Simulation summary

monoclinic YSc2In3Se6 (yttrium scandium indium selenide) in C2/m by r²SCAN+rVV10 => vibrational free energy (50 K) 21 meV/atom, vibrational free energy (100 K) 14 meV/atom, vibrational free energy (200 K) -14 meV/atom, vibrational free energy (298 K) -54 meV/atom, vibrational free energy (600 K) -219 meV/atom, vibrational free energy (1000 K) -498 meV/atom
rhombohedral LiYSe2 (lithium yttrium selenide) in R-3m, electron carriers by HSE06 + SOC => Seebeck coefficient at 900 K (doping 1e+18 per cm³) -653 μV/K, Seebeck coefficient at 900 K (doping 1e+19 per cm³) -455 μV/K, Seebeck coefficient at 900 K (doping 1e+20 per cm³) -261 μV/K, Seebeck coefficient at 900 K (doping 1e+21 per cm³) -100 μV/K
KPrTe2 in R-3m by r²SCAN+rVV10 => formation energy -1.67 eV per atom
rhombohedral Cd1 Hg1 S1 Te1 in R3m by HSE06 => electronic permittivity 8.61, refractive index 2.94, birefringence 0.272, reflectance below the gap 0.242, electronic polarisability 20.4 Å³ per formula unit
cubic ZrHg3 intermetallic in Pm-3m by r2SCAN => highest phonon energy 19 meV
orthorhombic ScInSe3 (scandium indium selenide) in Cmc21 by r²SCAN and r²SCAN+rVV10 => refractive indices for light polarised (along a) 3.046, refractive indices for light polarised (along b) 2.472, refractive indices for light polarised (along c) 2.994
tetragonal ZnSnP2 (zinc tin phosphide) in P-4m2 by r2SCAN (remark: signs depend on the cell's orientation) => second-harmonic coefficient (d31) -92.4 pm/V
triclinic Cd2P2O7 (cadmium pyrophosphate) in P-1, positive charge carriers (holes) by r²SCAN + SOC => Seebeck coefficient at 300 K (doping 1e+18 per cm³) 664 μV/K, Seebeck coefficient at 300 K (doping 1e+19 per cm³) 466 μV/K, Seebeck coefficient at 300 K (doping 1e+20 per cm³) 271 μV/K, Seebeck coefficient at 300 K (doping 1e+21 per cm³) 107 μV/K